Computed values

Crystal; Space group; Method; ΔE for F2 release [eV per molecule]; Mass of F2 liberated in step 1 per unit mass of starting material [%]
AgAlF5; C2/c; DFT-r2SCAN; 3.13; 8.3